DFT results

Crystal, Space group, Functional, Result
Ti3Fe6Sn2C (titanium iron tin carbide), "P-3m1, #164", SevenNet-l3i5 (machine-learned potential), softest optical mode frequency at q = 0 (negative if unstable) -321.4 cm⁻¹
SiSn, "P-3m1, #164", DFT-PBEsol, volume per atom 26.5 Å³/atom